Calculated properties

According to transition-state theory on rev-vdW-DF2//r²SCAN+rVV10, the reaction O-H* + Ru(chd)(CO)3 → O-Ru(CO)3(chd·H)* (Ru(chd)(CO)3 = tricarbonyl(1,3-cyclohexadiene)ruthenium) on model SiOCH: methylated a-SiO2, 2.8 Si-CH3 nm⁻², 1.4 OH nm⁻² (A = 1.45 nm², P = 10 Pa) (remark: this method missed its lab check on sticking probabilities; one patch of a glass that a learned potential made; the slab may have a lower form) has a Arrhenius activation energy of the reaction from the adsorbed state (250 °C) of 1.21 eV, a log10 of the rate constant of the reaction from the adsorbed state in s⁻¹ (250 °C) of 0.1, a log10 of the reverse rate constant in s⁻¹ (250 °C) of 4.5 and a log10 of the forward rate per site in s⁻¹, ignoring the reverse reaction (250 °C) of -9.4.

According to transition-state theory on rev-vdW-DF2//r²SCAN+rVV10, the reaction C6H5S* + H2 → PhSH + H* at a full inhibitor layer of benzenethiol (bound by PhSH + NH2* → C6H5S* + NH3; 3.4 per nm²) on amorphous Si3N4 with 4.3 NH2 and 4.3 NH per 100 Å² of surface (A = 1.16 nm², P = 10 Pa) (remark: r2SCAN+rVV10 missed its lab check on layers' densities and losses; its edge-sharing tetrahedra may be unusually reactive; one patch of a glass that a learned potential made; the slab has a lower form) has a Arrhenius activation energy of the reaction from the adsorbed state (250 °C) of 2.08 eV, a log10 of the rate constant of the reaction from the adsorbed state in s⁻¹ (250 °C) of -9.6, a log10 of the reverse rate constant in s⁻¹ (250 °C) of -4.4, a Arrhenius activation energy of desorption of the gaseous product (250 °C) of 0.58 eV, a log10 of the rate constant of desorption of the gaseous product in s⁻¹ (250 °C) of 11.2 and a log10 of the reaction probability per collision (250 °C) of -22.4.